{"formula": "unimolecular decomposition of VO(OH)2(g) to V(OH)2(g) and O(g)", "xc": "r2SCAN-D4//ωB97X-D3(BJ)", "remark": "not checked against measurements", "bond dissociation energy D_0 [eV]": 6.47}